Simulation summary

At the HSE06 on r2SCAN geometries level, Li interstitial in amorphous SiBCN with an H content of 8% (q = +1, midgap Fermi level, mean over the most stable site in each supercell) (remark: not checked against measurements; the glass is a bond-switching model; the guest binds to a flaw of the glass in some cells; the glass settled further in some cells) shows a solution energy with a gas-phase Li atom as reference of -3.18 eV. At the RPBE on rescaled r2SCAN geometries level, one O atom captured by the Au monovacancy in AuAl2 (space group Fm-3m, No. 225) (O coordinated by 3 Al, vacancy formation energy included, O referenced to O2 gas and removed Au to elemental Au) (remark: not checked against measurements) shows an E_sol (no ZPE) of -0.48 eV and a heat of solution with the ZPE correction calculated in r2SCAN of -0.45 eV. According to DD-PBE0 on r2SCAN geometries, an extra Y atom in amorphous Si3N4 (charge +1, Fermi level at mid-gap, mean over cells' lowest sites) (remark: not checked against measurements; a learned potential made the glass; the guest binds to a flaw of the glass in some cells; the glass settled further in some cells) has a solution energy with a gas-phase Y atom as reference of -5.80 eV. At the rev-vdW-DF2 on r2SCAN+rVV10 geometries level, one N2 molecule in amorphous sp²-bonded BN (at one cell's lowest site, centred 3.06 Å from the nearest atom of the undisturbed glass, closest contact N to N 3.09 Å) (remark: not checked against measurements; the glass is a bond-switching model; for the intact gas, which may also react with the glass) shows a solution energy (relative to the free gas, negative if bound) of -0.33 eV. According to r2SCAN+rVV10 on rescaled r2SCAN geometries, one N atom captured by the Ti monovacancy in TiAl3 (space group I4/mmm, No. 139) (N with 4 Al and 1 Ti neighbors, including Ti vacancy formation, chemical potentials from gaseous N2 for N and the pure element for Ti) (remark: not checked against measurements) has an E_sol (no ZPE) of 1.60 eV and a heat of solution with the ZPE correction calculated in r2SCAN of 1.61 eV. At the DFT-r2SCAN level, tungsten at an interstitial site (W_i) in TiB2 (space group P6/mmm, No. 191) (remark: not checked against measurements; may not be converged with the cell's size; it pushes an atom of Ti off its site) shows a dissolution energy of W, referenced to bulk W of 13.26 eV. According to DFT-r2SCAN, silicon at an interstitial site (Si_i) in Ti2AlN (space group P6_3/mmc, No. 194) (remark: not checked against measurements) has a dissolution energy of Si, referenced to bulk Si of 1.39 eV. At the PBE0-D3(BJ) on r2SCAN+rVV10 geometries level, one H2O molecule in a-Al2O3 (lowest-energy site in one cell, centered 1.75 Å from the nearest atom of the pristine glass, shortest contact H–O 1.36 Å) (remark: not checked against measurements; a learned potential made the glass; bonds of the glass change; for the intact gas, which may also react with the glass) shows a solution energy (relative to the free gas, negative if bound) of -0.07 eV. At the PBE0-D3(BJ) on r2SCAN+rVV10 geometries level, one CO2 molecule in normal-density SiO2 continuous random network generated by bond switching (lowest-energy site in one cell, centered 2.85 Å from the nearest atom of the pristine glass, shortest contact C–O 2.87 Å) (remark: not checked against measurements; the glass is a bond-switching model) shows a solution energy (relative to the free gas, negative if bound) of -0.41 eV. At the DFT-r2SCAN level, nitrogen at an interstitial site (N_i) in Ru2Al3 (space group I4/mmm, No. 139) (most stable position, N coordination: 2 Al + 4 Ru, N source: N2(g)) (remark: not checked against measurements) shows an E_sol (no ZPE) of 0.38 eV and a ZPE-corrected solution energy of 0.42 eV. According to RPBE on r2SCAN geometries, a molybdenum-on-titanium substitution (Mo_Ti) in TiSi2 (space group Fddd, No. 70) (chemical potentials bounded by the elemental phases or spontaneous vacancy formation, competing compounds not considered) (remark: not checked against measurements) has an E_sol(Mo), Ti-rich, μ_Mo = E_bulk(Mo) of 0.12 eV and an E_sol(Mo), Si-rich, μ_Mo = E_bulk(Mo) of -1.43 eV. According to RPBE on r2SCAN geometries, Al on N's site in Ta4N5 (space group I4/m) (the lowest of the inequivalent sites) (remark: not checked against measurements) has a defect formation energy of dissolved Al, chemical potentials set by bulk Al and N2 of 2.61 eV. According to PBEsol on r2SCAN geometries, an extra Mo atom in amorphous Ta50N32O18 (relaxed from the largest voids, mean over sites) (remark: not checked against measurements; a learned potential made the glass; the glass settled further at some sites) has an E_sol (ref. bulk Mo) of 0.81 eV. At the DFT-r2SCAN level, a single Zn impurity in hydrogenated a-SiC with 42% H (q = 0, ensemble mean over amorphous models, lowest-energy site in each) (remark: not checked against measurements; the glass is a bond-switching model) shows an E_sol (ref. bulk Zn) of 1.25 eV and a solution energy with a gas-phase Zn atom as reference of -0.22 eV. According to PBEsol on r2SCAN geometries, an added Mo atom in a-Pd80Si20 (largest interstitial voids as initial sites, relaxed, arithmetic mean over sites) (remark: not checked against measurements; a learned potential made the glass) has an E_sol (ref. bulk Mo) of 1.26 eV. According to DFT-r2SCAN, an extra Si atom in amorphous Ta36Si14N50 (relaxed from the largest voids, mean over sites) (remark: not checked against measurements; a learned potential made the glass; the glass settled further at some sites) has an E_sol (ref. bulk Si) of 0.71 eV. According to optB86b-vdW on r2SCAN geometries, gold at an interstitial site (Au_i) in TaSi2 (space group P6_222, No. 180) (remark: not checked against measurements) has a dissolution energy of Au, referenced to bulk Au of 4.52 eV. At the DFT-r2SCAN level, an added Cu atom in a-TeO2 (q = +2, midgap Fermi level, mean over the most stable site in each supercell) (remark: not checked against measurements; a learned potential made the glass) shows an E_sol (ref. bulk Cu) of 0.71 eV and a solution energy with a gas-phase Cu atom as reference of -3.18 eV. According to rev-vdW-DF2 on r2SCAN+rVV10 geometries, one H2O molecule in organosilicate glass (SiCOH) in porous form (methyl:Si = 2:3, cell formula Si27C18O45H54) (lowest-energy site in one cell, centered 2.77 Å from the nearest atom of the pristine glass, shortest contact H–O 2.15 Å) (remark: not checked against measurements; the glass is a bond-switching model) has a solution energy (relative to the free gas, negative if bound) of -0.43 eV. At the r2SCAN+rVV10 on r2SCAN geometries level, an extra Mo atom in amorphous AlN (charge +1, Fermi level at mid-gap, mean over cells' lowest sites) (remark: not checked against measurements; a learned potential made the glass) shows an E_sol (ref. bulk Mo) of 3.20 eV and a solution energy with a gas-phase Mo atom as reference of -2.78 eV. According to DFT-r2SCAN, an added Co atom in a-Al2O3 (q = +2, midgap Fermi level, mean over the most stable site in each supercell) (remark: not checked against measurements; a learned potential made the glass) has an E_sol (ref. bulk Co) of 1.25 eV and a solution energy with a gas-phase Co atom as reference of -3.37 eV. At the DFT-r2SCAN level, a cobalt-on-boron substitution (Co_B) in ZrB2 (space group P6/mmm, No. 191) (remark: not checked against measurements; may not be converged with the cell's size) shows a heat of solution of cobalt (references: bulk Co and bulk B) of 2.98 eV. According to RPBE on r2SCAN geometries, a copper-on-carbon substitution (Cu_C) in MoC (space group P-6m2, No. 187) (remark: not checked against measurements) has a dissolution energy of Cu with bulk Cu and diamond as reference states of 5.45 eV. At the PBEsol on r2SCAN geometries level, an extra Cu atom in amorphous Si4O5N2 (charge +2, Fermi level at mid-gap, mean over cells' lowest sites) (remark: not checked against measurements; a learned potential made the glass) shows an E_sol (ref. bulk Cu) of 4.09 eV and a solution energy with a gas-phase Cu atom as reference of 0.02 eV.